## CoFe (Pm-3m, cubic), (110) facet, thickness t = 4.0 Å
PBEsol results
mean NN distance: 2.332 Å
slab thickness d between the centres of the outermost atoms: 1.977 Å
minimum nearest-neighbour distance: 2.332 Å